First-principles data

Zn3Ir2Ti3 (10-10) surface (P-62m, No. 189), 18.1 Å film / rev-vdW-DF2 / E_vac − E_F: 4.36 eV